Within r²SCAN+D4, P2NBr7 [Amm2] is found to have a density of 3.01 g/cm³ and an energy above competing phases of 56 meV/atom.
Within r2SCAN meta-GGA, MnFeAl4 [#22] is found to have a density of 4.42 g/cm³, a cohesive energy of 3.90 eV/atom and a states at Fermi level of 0.335 per eV per atom.
Within r2SCAN meta-GGA, Lu6NiIn2 [#71] is found to have a density of 9.72 g/cm³, an energy above competing phases of 27 meV/atom, a cohesive energy of 4.31 eV/atom and a states at Fermi level of 0.83 per eV per atom.
Tl2HgGeTe4 [#121] was studied in r2SCAN meta-GGA, where its density equals 7.53 g/cm³ and its energy above competing phases equals -5 meV/atom.
Within DFT (PBE), BaPt2Si2 [#129] is found to have a density of 9.64 g/cm³, a cohesive energy of 5.23 eV/atom and a states at Fermi level of 0.50 per eV per atom.
ZnNi3Fe2O8 [Imm2] was studied in r2SCAN meta-GGA, where its density equals 5.64 g/cm³, its energy above competing phases equals 72 meV/atom, its cohesive energy equals 4.75 eV/atom and its states at Fermi level equals 0.35 per eV per atom.
Within r2SCAN meta-GGA, Ni4H [P-43m] is found to have a density of 8.62 g/cm³, a cohesive energy of 4.11 eV/atom and a states at Fermi level of 1.251 per eV per atom.
Within r2SCAN meta-GGA, BaCo2Ga6Al3 [P6/mmm] is found to have a density of 6.04 g/cm³, an energy above competing phases of 23 meV/atom, a cohesive energy of 3.66 eV/atom and a states at Fermi level of 0.12 per eV per atom.